Calculated properties

Mg7Si4O14(OH)2 in C2 | revTPSS | calculated smallest direct gap 4.50 eV